rev-vdW-DF2 with HSE06 band edges gives W on Y's site in YAG (Y3Al5O12) (Ia-3d) (with the pure elements as reservoirs) (remark: not checked against measurements) a formation energy with the Fermi level at midgap of 6.73 eV and a preferred defect charge q with the electron chemical potential at mid-gap of 2 e. rev-vdW-DF2 with HSE06 band edges predicts that Sb at the Te position in 2H-MoTe<sub>2</sub> (chemical potentials referenced to the elemental phases) (remark: not checked against measurements) has a formation energy with the Fermi level at midgap of 0.90 eV and a preferred defect charge q with the electron chemical potential at mid-gap of -1 e. r2SCAN with HSE06 band edges gives Pb at the Zr position in ordered Hf<sub>0.5</sub>Zr<sub>0.5</sub>O<sub>2</sub> (Cmmm, orthorhombic) (chemical potentials referenced to the elemental phases) (remark: not checked against measurements) a formation energy with the Fermi level at midgap of 8.44 eV and a preferred defect charge q with the electron chemical potential at mid-gap of 0.00 e. r2SCAN with HSE06 band edges gives Ga at the Sn position in rutile SnO<sub>2</sub> (P4<sub>2</sub>/mnm, tetragonal) (chemical potentials referenced to the elemental phases) (remark: not checked against measurements) a formation energy with the Fermi level at midgap of 1.55 eV and a preferred defect charge q with the electron chemical potential at mid-gap of -1 e. rev-vdW-DF2 with HSE06 band edges gives Ti on Ge's site in cristobalite-like GeSe2 (I-42d) (with the pure elements as reservoirs) (remark: not checked against measurements) a formation energy with the Fermi level at midgap of -1.76 eV and a preferred defect charge q with the electron chemical potential at mid-gap of 0.00 e. r2SCAN with HSE06 band edges gives Cu at the Zr position in ferroelectric orthorhombic ZrO<sub>2</sub> (chemical potentials referenced to the elemental phases) (remark: not checked against measurements) a formation energy with the Fermi level at midgap of 9.44 eV and a preferred defect charge q with the electron chemical potential at mid-gap of -2 e. HSE06 predicts that Cr at the Ga position in wurtzite GaN (chemical potentials referenced to the elemental phases) (remark: a hybrid suits this metal reservoir poorly; not checked against measurements) has a formation energy with the Fermi level at midgap of 0.78 eV, a preferred defect charge q with the electron chemical potential at mid-gap of 1 e, a formation energy at the VBM for charge state +1 of -0.83 eV, a formation energy at the VBM for charge state 0 of 1.19 eV and a formation energy at the VBM for charge state -1 of 4.18 eV. r2SCAN with HSE06 band edges gives Ag on Ga's site in ZnInGaO4 (R3m) (with the pure elements as reservoirs) (remark: not checked against measurements) a formation energy with the Fermi level at midgap of 5.74 eV and a preferred defect charge q with the electron chemical potential at mid-gap of 0.00 e.